DFT results

bare Ir(111) slab, surface Ir atom (bonded to 9 Ir, and to Cl of the adsorbate; level with the adsorbate-free surface's top heavy atom; one of 3 alike) beside reacted SiMe3Cl (split into C3H9Si (on Ir) and Cl (on Ir)), surface coverage 0.98 nm⁻²
functional: r2SCAN ΔSCF on r2SCAN+rVV10 geometries
remark: its lab check passed, but had no case like this; other products may be lower
Ir 4f7/2 binding energy (referenced to the Fermi level, calibrated to one measured line): 60.44 eV
binding energy offset of the iridium 4f7/2 photoemission peak from the substrate's own peak: -0.37 eV
Ir 4f7/2 initial-state shift vs. the substrate line: -0.36 eV
relaxation contribution to the Ir 4f7/2 chemical shift with respect to the substrate peak: -0.01 eV